First-principles data

Formula, Space group, System, Method, Result
Nb2La2SiO9, C2/m, -, PBEsol, "theoretical direct gap E_g,dir 0.384 eV"
Ni5PdTe6Se2, R3m, +1% biaxial strain in the (0001) plane, r²SCAN, ε_zz (z normal to the (0001) plane) -0.982 %
MgAg5Al4, P4/mmm, -, PBEsol, average DOS within approximately ±0.2 eV of the Fermi level 0.250 states/eV per atom; c11 86.10 GPa; c12 93.22 GPa; c13 80.89 GPa; c33 169.8 GPa; c44 51.73 GPa
SnAuRhSc, I-4m2, -, PBEsol, volume per atom 17.5 Å3/atom
In4Sb3Se, Cmmm, -, SCAN, average DOS within approximately ±0.2 eV of the Fermi level 0.490 states/eV per atom
AuSr2O2I, R-3m, -, PBEsol, incompressibility 49 GPa
C13H6Se12, P-1, -, r2SCAN+D3(BJ), hole eff. mass (directional harmonic avg.) 0.903 mₑ
MnLaP2, R-3m, -, HSE06, theoretical bandgap 0.00 eV
TaLaMg2O6, R-3, at 7.5 GPa, PBEsol, "theoretical direct gap E_g,dir 4.366 eV"
Sc6Bi2SbSe3, C2/m, -, LDA, average DOS within approximately ±0.4 eV of the Fermi level 0.519 states/eV per atom
ZrTe5, Cmcm, +0.75% uniaxial strain along [001], LDA, volume per atom 32.2 Å3/atom
Ag7Cu, R-3m, -, r²SCAN, volume per atom 16.6 Å3/atom